Simulation summary

At the r2SCAN+rVV10 level, a free-standing ZrO<sub>2</sub> slab (parent phase: polar orthorhombic Pca21, orientation: (010), cation layers: 6) (polar axis c, 2×1 cell, bare, doped with 1 Sr for Zr and 1 O vacancy per 54 Å² cell, dopants in the outermost cation layer) (remark: not checked against measurements) shows a mean effective coordination number of Sr of 4.8, a mean bond length of Sr of 2.498 Å, a mean Bader charge of Sr of 1.65 e, a shortest distance from Sr to O vacancy of 1.78 Å and a mean change in the bond vectors far from the dopants of 0.02 Å.

At the r2SCAN+rVV10 level, a free-standing Hf<sub>0.5</sub>Zr<sub>0.5</sub>O<sub>2</sub> slab (parent phase: polar orthorhombic Pca21, orientation: (010), cation layers: 6) (polar axis c, Hf and Zr in alternate planes, 2×1 cell, bare, doped with 1 Sr for Hf and 1 O vacancy per 53 Å² cell, dopants in the outermost cation layer) (remark: not checked against measurements) shows a mean effective coordination number of Sr of 4.8, a mean bond length of Sr of 2.503 Å, a mean Bader charge of Sr of 1.65 e, a shortest distance from Sr to O vacancy of 1.75 Å and a mean change in the bond vectors far from the dopants of 0.02 Å.